Simulation summary

Crystal; Symmetry; Case; Method; Remark; Result
Mg5InY8Ga2; Cmmm, #65; close dopant pair; r2SCAN; -; "average DOS within approximately ±0.4 eV of the Fermi level 0.741 states/eV per atom; pair interaction energy (negative = attractive) 0.138 eV"
TiIr2Ga (100) surface; I4/mmm, #139; thickness t = 8.1 Å; WC; doubtful: it includes the strain energy of another functional's geometry; surface formation energy 2.62 J m⁻²
Cs2AgIrCl6 (110) surface; Fm-3m, #225; thickness t = 14.2 Å; mBEEF; doubtful: it includes the strain energy of another functional's geometry; surface formation energy 0.25 J m⁻²
Sc3Mn2IrSnGe2; Amm2; -; PBEsol+DMFT; -; "largest long-lived d-shell local moment in the paramagnetic state 3.280 μB; maximum short-time (τ = 0) d-shell moment 3.481 μB"
Sr4Mg4Ga3Sn; Pm, #6; -; HSE06; -; theoretical electronic band gap 0.00 eV
MgAg2SiTe4; I-42m; (100) surface, 9.4 Å film; r2SCAN; doubtful: the cells may differ in a second way, such as a distortion that only some of them made, so their differences needn't come from the stated change; electron affinity (EA) 4.53 eV
Sc3PTe; P21/m, #11; -; HSE06; doubtful: it includes the strain energy of another functional's geometry; formation energy from the elements -1.24 eV atom⁻¹
LaRu2GeN; Cmcm; -; HSE06; doubtful: it includes the strain energy of another functional's geometry; formation energy from the elements -0.70 eV atom⁻¹